First-principles data

compound  symmetry  method  result
TiCa₂SiO₆  P2₁/c  r2SCAN  optical permittivity ε_opt 4.61; lowest optical phonon frequency ω_opt(Γ) 107 cm⁻¹; highest phonon frequency at Γ with the non-analytical term correction 867 cm⁻¹; mean infrared-active phonon frequency 245 cm⁻¹
trigonal bismuth orthophosphate  -  r2SCAN  optical permittivity ε_opt 3.41; lowest optical phonon frequency ω_opt(Γ) 68 cm⁻¹; highest phonon frequency at Γ with the non-analytical term correction 1136 cm⁻¹; mean infrared-active phonon frequency 106 cm⁻¹
RhCuRb₂Cl₆  P3̄m1  r2SCAN  optical permittivity ε_opt 4.34
Ac₂GeF₂  P3̄m1  r2SCAN  optical permittivity ε_opt 8.47; lowest optical phonon frequency ω_opt(Γ) 68 cm⁻¹; highest phonon frequency at Γ with the non-analytical term correction 333 cm⁻¹; frequency of the softest polar mode 95 cm⁻¹; static birefringence Δn(0) 2.33
Rb3AsO4  Pnma  r2SCAN  optical permittivity ε_opt 2.54
CsHgScSe3  Pnma  r2SCAN  optical permittivity ε_opt 6.34
CuBiNa₂Br₆  R3  r2SCAN  optical permittivity ε_opt 3.92
AlBe₂F₇  P6₃/m  r2SCAN  optical permittivity ε_opt 1.74